## Na2Mg2Br3Cl3 in R3
r2SCAN results
net magnetic moment: 0.00 μB/atom

## BeAl2SiN4 in I-4
HSE06 results
net magnetic moment: 0.00 μB/atom

## RbAl3Te5 in Cm
r2SCAN results
net magnetic moment: 0.00 μB/atom

## ScTiN2 in P6_3/mmc
r2SCAN results
net magnetic moment: 0.00 μB/atom

## β1-Cu3Al
r2SCAN+rVV10 results
net magnetic moment: 0.00 μB/atom

## cubic BaCl2 in Fm-3m
r2SCAN results
net magnetic moment: 0.00 μB/atom

## Li3F2 in P-3m1
PBE results
net magnetic moment: 0.00 μB/atom

## MoCdZn8 in P-3m1
r2SCAN results
net magnetic moment: 0.00 μB/atom

## CeZr2O6 in Pca2_1
PBEsol results
net magnetic moment: 0.00 μB/atom

## K2Nb2Si3O12 in C2/c
r2SCAN results
net magnetic moment: 0.00 μB/atom

## K2W4O13 in P6
LDA results
net magnetic moment: 0.00 μB/atom

## BaIn3Sn in I4mm
PBEsol results
net magnetic moment: 0.00 μB/atom

## Mg5TaO3N3 in P31m
r2SCAN+rVV10 results
net magnetic moment: 0.00 μB/atom

## Sc2TcH2 in I4/mmm
r2SCAN results
net magnetic moment: 0.00 μB/atom

## Cu2OF2 in Ibam
r2SCAN results
net magnetic moment: 0.00 μB/atom

## TcMn2B4 in Immm
r2SCAN results
net magnetic moment: 0.00 μB/atom